{"formula": "KGaGe", "sg": "#194", "xc": "HSE06", "theoretical smallest direct gap [eV]": 0.883, "directionally averaged hole effective mass (harmonic mean) [m_e]": 0.095}
{"formula": "SOBr₂", "sg": "#11", "xc": "rVV10", "theoretical smallest direct gap [eV]": 1.964}
{"formula": "CuIrSiS₄", "sg": "#74", "case": "on the lattice of CuIrGeS4", "xc": "DD-RSH-CAM", "theoretical smallest direct gap [eV]": 2.239}
{"formula": "ordered Mg₀.₅Zn₀.₅Se₀.₅Te₀.₅", "sg": "#160", "case": "-1.6% biaxial strain in the (0001) plane", "xc": "HSE06", "theoretical smallest direct gap [eV]": 2.465}